Crystal	Space group	Theory	Result	measured
Li3AuC4	C2/m	DD-r2SCANH with spin-orbit coupling	calculated band gap 4.23 eV	-
FeOF (iron oxyfluoride)	C2	r2SCAN+U	mass density 4.09 g cm⁻³; E_hull (compound itself excluded from the hull) 76 meV/atom	FeOF (rutile, P42/mnm): density = 4.53 g/cm³ (directly observed density)